First-principles data

Crystal & Symmetry & System & Theory & Remark & Result \\
\hline
Ba3 Mg1 Nb2 O9 & P-3m1 & 600 K & r²SCAN & - & median free path (heat carriers) 14 nm; median speed (heat carriers) 3.0 km/s; median lifetime (heat carriers) 4.0 ps \\
Bi1 La1 O8 V2 & I-4m2 & - & r²SCAN & signs depend on the cell's orientation & ions' part of the Pockels coefficient (r13) 15.8 pm/V; ions' part of the Pockels coefficient (r51) 3.71 pm/V \\